Simulation summary

Calculations on Ga substituting for Si in Ge5Si (Cm) (+1.5% (11-20) biaxial strain ({110} of the parent cubic lattice), 25% Ga-doped) with optB88-vdW yield a theoretical occupied-unoccupied gap of 0.000 eV.